Q: What does transition-state theory on ωB97M-V//r2SCAN+rVV10 give for the reaction SiCl2(g) + Cl* → SiCl3* (insertion in a surface bond) at a surface Si atom on chlorine-terminated Si(110) surface (1.25 nm² cell) (remark: not checked against measurements; includes the strain of a crowded layer)?
A: The common logarithm of the barrier-crossing frequency per free site, in s⁻¹, from the gas at 1 Torr and 400 °C is -7.9, the common logarithm of the barrier-crossing frequency per free site, in s⁻¹, from the gas at 1 Torr and 600 °C is -5.8, the common logarithm of the barrier-crossing frequency per free site, in s⁻¹, from the gas at 1 Torr and 800 °C is -4.5, the common logarithm of the barrier-crossing frequency per free site, in s⁻¹, from the gas at 1 Torr and 1000 °C is -3.5, the base-10 logarithm of the rate constant (s⁻¹) at 400 °C, with the adsorbed state as the initial state is 0.2 and the base-10 logarithm of the rate constant (s⁻¹) at 600 °C, with the adsorbed state as the initial state is 2.7.

Task: estimate the transition-state theory on r2SCAN+rVV10 result for the etch step (*O)Si(CH3)3 + HCl(g) → *OH + SiCl(CH3)3(g) (HCl breaking the last Si-O back bond) on α-cristobalite SiO2(101) surface with 4.9 single silanols/nm² (1.63 nm² cell) (remark: this method missed its lab check on barriers).
Answer: log10 of the elementary-step rate per free surface site in s⁻¹ from the gas at p = 1 Torr and T = 25 °C -15.3, log10 of the elementary-step rate per free surface site in s⁻¹ from the gas at p = 1 Torr and T = 250 °C -7.9, log10 of the elementary-step rate per free surface site in s⁻¹ from the gas at p = 1 Torr and T = 600 °C -3.9, log10 of the forward rate constant (s⁻¹) at 25 °C, starting from the adsorbed reactant -8.6 and log10 of the forward rate constant (s⁻¹) at 250 °C, starting from the adsorbed reactant 0.6

Q: What does transition-state theory on HSE06-D3(BJ)//r2SCAN+rVV10 with a ωB97M-V cluster correction give for the reaction Si2H6(g) → SiH3* + SiH3* (dissociative adsorption) at the two atoms of one dimer (bare Ge and bare Ge) on H-terminated Si0.5Ge0.5(001)-(2×1) apart from the reaction site, pseudomorphically strained to Si (−2.0%) (2.36 nm² cell) (remark: r2SCAN+rVV10 missed its lab check on barriers; one random arrangement of the alloy)?
A: The common logarithm of the barrier-crossing frequency per free site, in s⁻¹, from the gas at 1 Torr and 400 °C is 1.8, the common logarithm of the barrier-crossing frequency per free site, in s⁻¹, from the gas at 1 Torr and 600 °C is 1.8, the common logarithm of the barrier-crossing frequency per free site, in s⁻¹, from the gas at 1 Torr and 800 °C is 1.8, the common logarithm of the barrier-crossing frequency per free site, in s⁻¹, from the gas at 1 Torr and 1000 °C is 1.8, the base-10 logarithm of the rate constant (s⁻¹) at 400 °C, with the adsorbed state as the initial state is 8.3 and the base-10 logarithm of the rate constant (s⁻¹) at 600 °C, with the adsorbed state as the initial state is 9.1.